Simulation summary

With r2SCAN+rVV10//rev-vdW-DF2, we obtain for an overlayer of F atoms on the mixed Ni/Si termination of NiSi(010) (axes chosen so that b < a < c) (lateral cell area: 1.16 nm²) (remark: not checked against measurements; the surface itself rearranges) a mean formation energy per adsorbate (10.4 per nm², against F2(g)) of -4.17 eV.